Simulation summary

Cr at the Σ5 (001) twist grain boundary in bcc Mo, one solute atom per 0.99 nm² by RPBE (remark: the same calculation in r2SCAN missed its lab check) => lowest segregation energy, referenced to a substitutional site in bulk Mo (negative values favour segregation) -0.37 eV